Computed values

FeNaNi₂O₆ [P1̄] by r²SCAN -> E_form -1.24 eV atom⁻¹
double perovskite Ca₂FeO₆W by r²SCAN+U -> net magnetic moment μ 0.00 μ_B/atom
B₄LaRe [Cmmm] by r²SCAN -> shear elastic modulus 168 GPa, modulus of elasticity 396 GPa
Al₅H₄La₄Si₃ [P1] by r²SCAN -> E_form -0.57 eV atom⁻¹